DFT results

Crystal & Symmetry & Case & Functional & Remark & Result \\
\hline
In2Ga2P3Bi & Cm, #8 & - & PBEsol & doubtful & near-Fermi-level density of states (DOS, window half-width ≈ 0.2 eV) 0.080 states/eV per atom \\
GeGaSbTe4 & R3m, #160 & - & rev-vdW-DF2 & doubtful & near-Fermi-level density of states (DOS, window half-width ≈ 0.2 eV) 0.300 states/eV per atom \\
insizwaite (PtBi2) & - & (001) face, 6.8 Å film & PBE & doubtful & near-Fermi-level density of states (DOS, window half-width ≈ 0.2 eV) 0.345 states/eV per atom \\
HfNi2Sb(10-10) & P63/mmc, #194 & 10.8 Å film & WC & - & near-Fermi-level density of states (DOS, window half-width ≈ 0.2 eV) 0.703 states/eV per atom \\
ordered Zr0.5Ti0.5N(110) & P4/mmm, #123 & 6.6 Å film & vdW-DF & - & near-Fermi-level density of states (DOS, window half-width ≈ 0.2 eV) 0.424 states/eV per atom \\
Co3Al8(100) & C2/m, #12 & 12.1 Å film & PBEsol & - & near-Fermi-level density of states (DOS, window half-width ≈ 0.2 eV) 0.378 states/eV per atom \\
AgAl(11-20) & P-6m2, #187 & 4.5 Å film & LDA & doubtful & near-Fermi-level density of states (DOS, window half-width ≈ 0.2 eV) 0.508 states/eV per atom \\
Si2C(010) & C2221, #20 & 3.7 Å film & PBEsol & - & near-Fermi-level density of states (DOS, window half-width ≈ 0.2 eV) 0.416 states/eV per atom \\
TiWRuCu(110) & P4mm, #99 & 6.6 Å film & AM05 & - & near-Fermi-level density of states (DOS, window half-width ≈ 0.2 eV) 1.010 states/eV per atom \\
TaW2(10-10) & P-3m1, #164 & 7.9 Å film & revPBE & - & near-Fermi-level density of states (DOS, window half-width ≈ 0.2 eV) 0.981 states/eV per atom \\
NiSi & Pmmn, #59 & - & WC & - & near-Fermi-level density of states (DOS, window half-width ≈ 0.2 eV) 0.272 states/eV per atom; mean Fermi speed 5.743 10⁵ m/s \\
Ru2Pt(001) & Immm, #71 & 12.2 Å film & PBEsol & - & near-Fermi-level density of states (DOS, window half-width ≈ 0.2 eV) 1.377 states/eV per atom \\
NbMo & Cmmm, #65 & - & PBE & - & near-Fermi-level density of states (DOS, window half-width ≈ 0.2 eV) 0.682 states/eV per atom \\
NbPSe & Immm & (100) surface, 6.9 Å film & r2SCAN & - & near-Fermi-level density of states (DOS, window half-width ≈ 0.2 eV) 0.547 states/eV per atom \\
Sr2CuO3 & Immm, #71 & - & PBE & - & near-Fermi-level density of states (DOS, window half-width ≈ 0.2 eV) 0.114 states/eV per atom \\
alpha-Zr(10-10) & - & 11.0 Å film & PBEsol & - & near-Fermi-level density of states (DOS, window half-width ≈ 0.2 eV) 1.365 states/eV per atom \\
Pt2Al3(10-10) & P-3m1, #164 & 14.6 Å film & PBEsol & - & near-Fermi-level density of states (DOS, window half-width ≈ 0.2 eV) 0.232 states/eV per atom \\
MgAg3 & - & film, in (111) orientation,, about 9 Å thick, with Cd for the outermost Ag & PBEsol & doubtful & near-Fermi-level density of states (DOS, window half-width ≈ 0.2 eV) 0.395 states/eV per atom \\
ordered NbAs0.5P0.5(010) & Imm2, #44 & 5.1 Å film & PW91 & - & near-Fermi-level density of states (DOS, window half-width ≈ 0.2 eV) 0.901 states/eV per atom \\
ordered TiGa0.5Al0.5(110) & P4/mmm, #123 & 6.0 Å film & PBE & - & near-Fermi-level density of states (DOS, window half-width ≈ 0.2 eV) 1.252 states/eV per atom \\
ordered Mg1.5Zn0.5In(010) & P-62m, #189 & 9.9 Å film & r2SCAN & doubtful & near-Fermi-level density of states (DOS, window half-width ≈ 0.2 eV) 0.308 states/eV per atom \\
CoCu(10-10) & P-3m1, #164 & 6.4 Å film & PBEsol & - & near-Fermi-level density of states (DOS, window half-width ≈ 0.2 eV) 0.808 states/eV per atom; spin polarization around the Fermi energy -58.37 %; maximum site-projected spin moment 1.734 μB \\
WSiC2 & P3m1 & (11-20) surface, 4.6 Å film & r2SCAN & - & near-Fermi-level density of states (DOS, window half-width ≈ 0.2 eV) 0.401 states/eV per atom \\
β1-NiZn(110) & - & 11.5 Å film & PBE & - & near-Fermi-level density of states (DOS, window half-width ≈ 0.2 eV) 0.411 states/eV per atom \\